Calculated properties

At the DFT (r2SCAN) level, Al$_3$CoSc$_4$ in P4/mmm, no. 123 shows a CIELAB lightness L* of 79, an a* value of -2, a CIELAB b* of 2 and a C* (CIELAB color) of 3.
According to DFT (r2SCAN), OsAmBa$_2$O$_6$ in Fm$\bar{3}$m, no. 225 has a ΔH$_f$ of -2.58 eV per atom.
At the DFT (r2SCAN) level, SnGa$_2$In$_5$ in P$\bar{1}$, no. 2 shows a mean atomic volume of 24.9 Å³ per atom.
At the DFT (r2SCAN) level, InPdBa in Pbcm, no. 57 shows a bare plasma frequency ω$_{pl}$ of 2.72 eV, a √⟨v_F²⟩ of 3.86 ×10⁵ m/s, a bulk resistivity × electron mean free path of 29.5 ×10⁻¹⁶ Ω m², a smallest principal plasma frequency of 1.23 eV, a maximum plasma frequency of 3.31 eV and a product of resistivity and electron mean free path along the most favourable axis of 19.5 ×10⁻¹⁶ Ω m².
According to DFT (r2SCAN), Al$_9$Ir$_2$Ba in P6/mmm, no. 191 has a density of electronic states at ε$_F$ of 0.13 per eV per atom.
According to DFT (r2SCAN), YLaCa$_2$ in P4mm, no. 99 has a mean atomic volume of 39.4 Å³ per atom.
According to DFT (r2SCAN), Pt$_6$ZrHf in P6$_3$/mmc, no. 194 has an imaginary part of the interband dielectric function at 3 eV of 28 and an imaginary part of the interband dielectric function at 5 eV of 12.
According to DFT (r2SCAN), Sn$_4$Ga$_3$AuSr$_2$ in P$\bar{4}$m2, no. 115 has a CIELAB lightness L* of 83, an a* value of -1, a CIELAB b* of 2 and a C* (CIELAB color) of 2.
According to DFT (r2SCAN), Ca2Rh4PtB4 in Fmmm has a shear elastic modulus of 91.8 GPa, a modulus of elasticity of 235 GPa, a Poisson's ratio ν of 0.28, a density of 8.02 g/cm3, a K of 175 GPa and a universal anisotropy index A^U of 0.26.
At the DFT (r2SCAN) level, IrInMg$_2$O$_6$ in R3, no. 146 shows a maximum spin moment within an atomic sphere of 0.81 μ_B.
At the r2SCAN with spin–orbit coupling level, PaCd$_2$TlO$_6$ in R3, no. 146 shows a valence-band spin splitting of 47 meV, an α (VB spin splitting) of 0.29 eV Å and a spin splitting Δ$_{CB}$ of 0.00 meV.
According to r2SCAN+rVV10, C$_5$H$_3$NO$_3$S in Pna2$_1$, no. 33 has an average Bader charge of C of 0.19 e, an average Bader charge of H of 0.15 e, an average Bader charge of O of -0.72 e, an average Bader charge of N of 0.33 e and an average Bader charge of S of 0.43 e.
According to r2SCAN+rVV10, VMnCs$_2$S$_4$ in Fddd, no. 70 has an electron effective mass m* of 2.60 m₀.
At the DFT (r2SCAN) level, CaNiIn5 in P4/mmm shows a spectral width of the hyperbolic regime of 0.00 eV and an average interband dielectric loss factor ε″ over the 800–2500 nm band of 48.
According to r2SCAN+rVV10, CrTlGeTe$_3$ in P2$_1$/m, no. 11 has a Ge–Te nearest-neighbor distance of 2.67 Å, a Cr–Te nearest-neighbor distance of 2.72 Å and a Tl–Ge nearest-neighbor distance of 3.32 Å.
According to DFT (r2SCAN), AgCuMg in P4/nmm, no. 129 has a bare plasma frequency ω$_{pl}$ of 7.80 eV, a √⟨v_F²⟩ of 11.4 ×10⁵ m/s, a bulk resistivity × electron mean free path of 9.62 ×10⁻¹⁶ Ω m², a smallest principal plasma frequency of 7.78 eV, a maximum plasma frequency of 7.81 eV and a product of resistivity and electron mean free path along the most favourable axis of 9.16 ×10⁻¹⁶ Ω m².